Simulation summary

Within B1WC, ZrVI6 in P-31m (remark: not the ground state) is found to have a calculated largest gap near E_F of 1.383 eV, a calculated gap between the highest occupied and lowest unoccupied levels of 1.383 eV and a max. atomic spin moment m_s of 2.532 Bohr magnetons. A (100) slab of RuAsSe in P2_1/c (11.2 Å film) was studied in hybrid DFT (HSE06), where its calculated minimum direct band gap equals 0.890 eV.